DFT results

Task: estimate the r2SCAN+rVV10 result for the etch step (*Si)(*SiF)2SiF + MeOH(g) → (*Si)(*SiF)2Si(OCH3) + HF(g) (MeOH replacing F) on Si(110) surface with each topmost Si atom bonded to one F atom (1.25 nm² supercell) (remark: its k-points omit Γ, so the gap may be too wide).
Answer: highest occupied level of the slab (before the step, relative to vacuum) -7.02 eV, lowest unoccupied level of the slab (before the step, relative to vacuum) -5.02 eV and highest occupied level of the slab (after the step, with any gaseous product gone, relative to vacuum) -6.53 eV

Q: What does r2SCAN+rVV10 give for the etch step (*O)2SiF2 + HCl(g) → (*O)SiClF2 + *OH (HCl breaking the Si-O back bond; once the site has reacted with 1 HF) on a-SiO2 (1.4 free OH nm⁻²) (Si center, neighbors before reaction F (1.58 Å), F (1.58 Å), O (1.59 Å) and O (1.60 Å), scission of the 1.60 Å bond, 1.45 nm² cell) (remark: one patch of a glass that a learned potential made; one site of one small amorphous model; the surface is metastable, as it has a lower form)?
A: The highest occupied level of the slab (before the step, relative to vacuum) is -8.13 eV, the lowest unoccupied level of the slab (before the step, relative to vacuum) is -2.26 eV and the change in the cell's outward dipole (at the transition state, from the surface before the step) is 0.04 e Å.